Simulation summary

formula & symmetry & case & theory & CBM effective mass [m0] \\
\hline
MgCdGe2P4 & I-4 & carriers: electrons & HSE06 with spin-orbit coupling where it matters, over all directions & 0.35 \\
monoclinic TlIn3S5 & #12 & - & r2SCAN, without spin-orbit coupling, over all directions & 0.74 \\